First-principles data

1. Bi3Sb3Se2Te7 (P3m1), P substituting for Te (site 3 of 7), 1 in 21: PBEsol+D3 theoretical widest gap near the Fermi level 0.336 eV, theoretical gap between filled and empty levels 0.000 eV
2. In₂Sb₂TeS₅ (Cm): HSE06+D3(BJ) volume 24.0 Å³ per atom
3. Hf6CoGa2 (P-62m), Mo substituting for Hf (13-fold site), 8.33% Mo: r2SCAN+SOC density of states within about 0.4 eV of the Fermi level 0.811 states/eV per atom
4. Ge₅Si (C2): DD-r2SCANH theoretical widest gap near the Fermi level 1.008 eV, theoretical gap between filled and empty levels 1.008 eV
5. Al₆Cu₂CoRu (P3m1), neutral missing Cu atom (VCu) (next to 8 Al and 3 Co), 30-atom cell: DFT-r2SCAN mean outward shift of the defect site's first shell of neighbours 0.009 Å, largest shift of a host atom 0.144 Å
6. AgAuLaGe₂(100) slab (I4̄m2), 6.5 Å film: DFT-PBEsol work function 4.01 eV
7. PdLi₂I₆, K substitutional on Li (KLi) in a sheet, 1 in 8: DFT-r2SCAN lattice constant a 7.271 Å, height between the outermost atoms 3.325 Å, mean distance from the doped site to its 6 nearest neighbours 3.304 Å, change in area per atom 4.144 %
8. Hf2TiSe2Te4, sheet: r2SCAN+SOC density of states within about 0.4 eV of the Fermi level 0.242 states/eV per atom
9. CuAgNiCo₅ (P2), neutral missing Ni atom (VNi), 32-atom cell, from the pure elements: r2SCAN+rVV10 (remark: doubtful: it includes the strain energy of another functional's geometry) formation energy 1.27 eV
10. Al₆In₂P₅As₃ (P3m1): DFT-PBEsol theoretical widest gap near the Fermi level 0.752 eV, theoretical gap between filled and empty levels 0.752 eV
11. SnZnTi₂ (I4/mmm), Ta substitutional on Ti (TaTi), 1 in 18: DFT-r2SCAN density of states within about 0.4 eV of the Fermi level 0.673 states/eV per atom
12. GaPtLa₂(010) slab (P2₁/m), 13.0 Å film: DFT-PBEsol work function 3.16 eV
13. CoNbHfSi₂(010) slab (C2/m), 7.6 Å film: DFT-HSE06 (remark: doubtful: it includes the strain energy of another functional's geometry) surface energy 2.70 J/m²
14. PtHfS₂Se₂ (P3m1), neutral missing Pt atom (VPt), 24-atom cell: rVV10 theoretical gap between filled and empty levels 0.197 eV
15. Zr₅N₂ (P1̄), neutral missing N atom (VN), 28-atom cell, N-rich: DFT-r2SCAN formation energy 4.21 eV
16. GeTe₂ (I4̄2d): DFT-PBEsol lattice constant a 5.831 Å, lattice constant c 11.17 Å
17. Ba2CuGa3Al4 (P-4m2): optB88-vdW density of states within about 0.4 eV of the Fermi level 0.367 states/eV per atom
18. HfFe4Al8 (I4/mmm), Zn substituting for Al (12-fold site), 1 in 32: DFT-PBEsol lattice constant a 8.489 Å, lattice constant c 4.921 Å, mean distance from the doped site to its 12 nearest neighbours 2.669 Å, change in volume per atom -0.074 %
19. Y₂Ba₂Ge₂O (I4/mmm), P substitutional on O (PO), 1 in 5: DFT-r2SCAN lattice constant a 4.800 Å, lattice constant c 17.43 Å, mean distance from the doped site to its 4 nearest neighbours 2.584 Å, change in volume per atom 3.923 %
20. PdLaMg(101̄0) slab (P6̄2m), 13.2 Å film: DFT-r2SCAN mean distance to the nearest neighbour 2.871 Å, distance between the film's outermost nuclei 11.97 Å, shortest distance between two atoms 2.699 Å
21. Al₈Cu₂Co₃ (Cmmm), Ir substitutional on Co (IrCo) (8-fold site), 1 in 6: DFT-HSE06 density of states within about 0.4 eV of the Fermi level 0.242 states/eV per atom
22. KBiS2 (P-3m1), (10-10) surface, 10.5 Å film: MS1 ionization potential 5.04 eV
23. La2AlSi (Pmc21), (010) surface, 18.2 Å film: HISS+SOC density of states within about 0.2 eV of the Fermi level 0.809 states/eV per atom
24. V₃Se₄ (C2/m): DFT-r2SCAN (remark: not the ground state; doubtful: it relaxed to a cell whose proportions differ from the given one's by over 8%) density of states within about 0.2 eV of the Fermi level 0.428 states/eV per atom, spin polarisation near the Fermi level 99.99 %, largest spin moment on one atom 2.311 μB
25. K2MnCl6 (Fm-3m), S substituting for Cl, 1 in 24: PBEsol+DMFT largest lasting moment of a d shell in the paramagnet 3.238 μB, largest instantaneous moment of a d shell 3.448 μB
26. CdInBr₃(001) slab (Pnma), 15.1 Å film: WC ionization potential 5.58 eV
27. Ba₄Si₂Te₇S (Pm): DFT-PBEsol energy of mixing from Ba2SiS4 and Ba2SiTe4 in the Ama2 structure -18.13 meV/atom
28. wurtzite ZnS (P6₃mc): DD-RSH-CAM theoretical widest gap near the Fermi level 4.009 eV, theoretical gap between filled and empty levels 4.009 eV [measured: band gap = 3.91 eV (2H, 2 K, gap at Gamma)]
29. TiSc₄As₅ (I4/m), neutral missing Sc atom (VSc), 40-atom cell: r2SCAN+rVV10 density of states within about 0.4 eV of the Fermi level 0.223 states/eV per atom
30. Ni5GeSi (P4/mmm), neutral Ni vacancy (11-fold site), 28-atom cell, from the pure elements: DFT-HSE06 (remark: doubtful: it includes the strain energy of another functional's geometry) formation energy 1.41 eV
31. Cd3HgZn3S7 (R3m), neutral S vacancy (site 3 of 7), 42-atom cell, from the pure elements: DFT-PBEsol formation energy 1.78 eV
32. Cu2AlTeSe2 (Cmc21), (110) surface, 11.9 Å film: DFT-HSE06 theoretical band gap 0.00 eV